First-principles data

crystal  space group  system  functional  result
B1 YbTe  -  -  r2SCAN+rVV10  heat of formation -1.84 eV per atom
RaAl4  I4/mmm  -  r2SCAN  G 36 GPa; modulus of elasticity 88 GPa
Cs2Zr3Nb6Sn4C6  R-3  -  r2SCAN  total magnetic moment per atom 0.00 Bohr magnetons per atom
Na2VCl6  R-3  (0001) face  HSE06, as a correction to r2SCAN+rVV10  ionisation potential at the HSE06 level 8.47 eV; E_vac − E_CBM (HSE06, most stable face) 6.08 eV
Bi3GeVMoO12  P21/m  -  r2SCAN  heat of formation -1.84 eV per atom
Mg2ZnO3  Immm  -  r2SCAN+rVV10  heat of formation -2.55 eV per atom
LaPaTi2N4  Pmmn  -  r2SCAN  heat of formation -1.70 eV per atom
Na2CeO3  C2/c  -  r2SCAN  heat of formation -2.67 eV per atom